1. surface reaction RuCl2(CO)2_ads → RuCl(CO)2_ads + Cl_ads on RuAl(110), Al/Ru termination: harmonic transition-state theory on rev-vdW-DF2 (remark: this method missed its lab check on barriers) log10 of the forward rate constant in s⁻¹ (200 °C) 10.0, log10 of the forward rate constant in s⁻¹ (300 °C) 10.5, log10 of the forward rate constant in s⁻¹ (400 °C) 10.8, log10 of the backward rate constant in s⁻¹ (300 °C, per site at unit coverages) 9.4
2. reaction Al(CH3CH(CH2)CH3)3Cl* → Al(CH3CH(CH2)CH3)3* + Cl* on Al/Cu-terminated θ-CuAl2(101): harmonic transition-state theory on RPBE//rev-vdW-DF2 log10 of the forward rate constant in s⁻¹ (200 °C) 7.0, log10 of the forward rate constant in s⁻¹ (300 °C) 8.1, log10 of the forward rate constant in s⁻¹ (400 °C) 8.8, log10 of the backward rate constant in s⁻¹ (300 °C, per site at unit coverages) 7.5
3. conversion of adsorbed AlH(CH3)2 and adsorbed NiCl2 into adsorbed AlH(CH3)2Cl and adsorbed NiCl on Al-terminated NiAl(100): harmonic transition-state theory on r2SCAN+rVV10//rev-vdW-DF2 (remark: the same calculation in rev-vdW-DF2 missed its lab check on barriers) log10 of the forward rate constant in s⁻¹ (200 °C, per site at unit coverages) 8.2, log10 of the forward rate constant in s⁻¹ (300 °C, per site at unit coverages) 8.9, log10 of the forward rate constant in s⁻¹ (400 °C, per site at unit coverages) 9.4
4. elementary step MoF6* → MoF5* + F* on B-covered Mo(321) with 16.2 preadsorbed B atoms per nm², supercell area of 1.11 nm²: harmonic transition-state theory on RPBE//rev-vdW-DF2 (remark: the surface itself rearranges; the search may have missed a lower arrangement of the layer; DFT didn't follow the whole path; may be too fast, as any rise to the separated fragments isn't counted) log10 of the forward rate constant in s⁻¹ (200 °C) -1.6, log10 of the forward rate constant in s⁻¹ (300 °C) 0.7, log10 of the forward rate constant in s⁻¹ (400 °C) 2.4, log10 of the reaction probability per collision from the gas (300 °C) -5.8
5. the reaction CHCHCCH(O)CH2CH2CC* + O* → CHCHCCH(O)CH2CHCC* + OH* on Rh(100): harmonic transition-state theory on RPBE//rev-vdW-DF2 log10 of the forward rate constant in s⁻¹ (200 °C, per site at unit coverages) 0.9, log10 of the forward rate constant in s⁻¹ (300 °C, per site at unit coverages) 2.9, log10 of the forward rate constant in s⁻¹ (400 °C, per site at unit coverages) 4.4, log10 of the backward rate constant in s⁻¹ (300 °C, per site at unit coverages) 7.5
6. Cl loss from SiCl2* to give SiCl* and Cl* on the Si-terminated (110) facet of Mo3Si already carrying 11.8 O adatoms per nm², supercell area of 1.35 nm²: harmonic transition-state theory on RPBE//rev-vdW-DF2 (remark: the surface itself rearranges; the layer rearranges into a higher form than its reference, and a lower one may exist; the layer has a lower arrangement that the search missed; the saddle has no imaginary mode on a rigid slab) log10 of the forward rate constant in s⁻¹ (200 °C) 5.7, log10 of the forward rate constant in s⁻¹ (300 °C) 6.8, log10 of the forward rate constant in s⁻¹ (400 °C) 7.6
7. reaction Ti(N(CH3)2)2Cl2* → Ti(N(CH3)2)2Cl* + Cl* on Si/Ti-terminated Ti5Si3(0001): harmonic transition-state theory on RPBE//rev-vdW-DF2 (remark: the program warned about an electronic state; the barrier may be far too high, as the path may not begin at the reactant's lowest pose; it probably has a faster way to split) log10 of the forward rate constant in s⁻¹ (200 °C) 6.8, log10 of the forward rate constant in s⁻¹ (300 °C) 7.8, log10 of the forward rate constant in s⁻¹ (400 °C) 8.5, log10 of the backward rate constant in s⁻¹ (300 °C, per site at unit coverages) -3.8, log10 of the reaction probability per collision from the gas (300 °C) -3.5
8. reaction Ni(EtCp)2* → Ni(cyclo[C(CHCH3)CHCHCHCH])(EtCp)* + H* on Ni/Si-terminated NiSi(111) precovered with 3.9 I per nm², supercell area of 1.54 nm²: harmonic transition-state theory on r2SCAN+rVV10//rev-vdW-DF2 (remark: the same calculation in rev-vdW-DF2 missed its lab check on clean surfaces' barriers; the layer rearranges into a higher form than its reference, and a lower one may exist; may be too fast, as any rise to the separated fragments isn't counted) log10 of the forward rate constant in s⁻¹ (200 °C) 3.7, log10 of the forward rate constant in s⁻¹ (300 °C) 5.3, log10 of the forward rate constant in s⁻¹ (400 °C) 6.5